First-principles data

amorphous Ga-Zn mixed oxide with a molar Ga-to-Zn ratio of 1:2, Zn atom (with a share of the trapped electrons; neighbours O at 1.93, 2.03 and 2.35 Å; nearest metal Zn at 2.45 Å; 1.66 Å from the defect) at an O vacancy holding one H (charge -1; as H on metal; the missing O was bonded to 1 Ga and 3 Zn; nearest metals Zn at 1.7 Å, Ga at 1.9 Å, Zn at 1.9 Å, Zn at 2.0 Å and Zn at 3.5 Å) by HSE06 on r2SCAN geometries (remark: such values missed their lab check; a learned potential made the glass; it may ionize in a larger cell; metals trap two of the electrons, and in HSE06 such forms are almost never as stable as charge +1) -> quadrupole coupling C_Q of ⁶⁷Zn 32.3 MHz, field-gradient asymmetry η 0.45